| formula | symmetry | system | functional | remark | ΔE_sub [eV] |
|---|---|---|---|---|---|
| MgSiO3 | R32 | Sn substituting for Si, 1 in 8 | PBEsol | doubtful: it includes the strain energy of another functional's geometry | 3.3 |
| GeSi2N4 | P21/m, no. 11 | O(N) (site 3 of 4), 1 out of 16 | PBEsol | - | 0.0 |
| SnPtS4 | P-3m1, no. 164 | Bi(Sn), doped at 1 in 4, biaxially strained by +2% in the (0001) plane | PET-OMAD-S+D3(BJ) (machine-learned potential) | - | 1.0 |
| In3GaTe2Se2 | P3m1, no. 156 | Br(Se) (next to 3 Ga), 1 out of 8 | LDA | doubtful: it includes the strain energy of another functional's geometry | 0.1 |
| Mg2AlIn | P2/m, no. 10 | Zn(Al), 1 out of 8 | LDA | doubtful: it includes the strain energy of another functional's geometry | 0.0 |
| Sr2ZrTiO6 | I4/m, no. 87 | Ta(Zr), 1 out of 4 | optB88-vdW | doubtful: it includes the strain energy of another functional's geometry | 1.5 |
| HfSSe | P21/m, no. 11 | Cl(S), 1 out of 8 | r²SCAN+D3(BJ) | - | 0.1 |
| CsRbNiF6 | F-43m | Ba substituting for Rb, 1 in 4 | PBEsol | - | -3.8 |
| InGaSSe | R3m, no. 160 | N(S) (next to 3 In), 1 out of 8 | LDA | doubtful: it includes the strain energy of another functional's geometry | 2.5 |
| GeSe | - | Pb(Ge) in a sheet, 1 out of 16 | revPBE | doubtful: it includes the strain energy of another functional's geometry | -0.5 |
| hexagonal La2O3 | - | Zr(La), 1 out of 12 | PBEsol | - | 1.9 |
| HfZrTiSe6 | P3m1 | Lu substituting for Zr, 1 in 4 | PBE+D3(BJ) | doubtful | 0.0 |
| KGaF4 | I-4m2, no. 119 | In(Ga), 1 out of 5 | LDA | doubtful: it includes the strain energy of another functional's geometry | 1.1 |
| Ga3Al3PSb5 | P3m1, no. 156 | Sn(Al) (site 2 of 3), 1 out of 9 | LDA | doubtful | 1.0 |
| Al4PAs3 | R3m, no. 160 | Ge(P), 1 out of 4 | SevenNet-l3i5 (machine-learned potential) | - | 1.5 |
| Sn2WMoS8 | Pmm2, no. 25 | Ga(Sn) (site 1 of 2), 1 out of 4 | r²SCAN+SOC | doubtful: it includes the strain energy of another functional's geometry | -0.5 |